β-MnS (F-43m): calculated and measured properties

Density: experiment: 3.3 g/cm³ (β); 3.27 g/cm³ (β, red, cubic) | calculated: HSEsol 3.38 g/cm³; r2SCAN+rVV10 3.45 g/cm³; r2SCANh 3.32 g/cm³; DFT (r2SCAN) 3.4 g/cm³; DFT-PBE 3.52 g/cm³; hybrid DFT (HSE06) 3.26 g/cm³
Néel temperature: experiment: 110 K (β); 100 K (β, zincblende) | calculated: DFT (r2SCAN) 135 K; r2SCAN+rVV10 fit to orders, Monte Carlo 197 K; r2SCAN linear response, Monte Carlo 146 K
Curie-Weiss temperature: experiment: -982 K (β); -980 K (ZnS type (zincblende)) | calculated: r2SCAN linear response -1111 K; DFT (r2SCAN) -1050 K; r2SCAN+rVV10 fit to orders -1455 K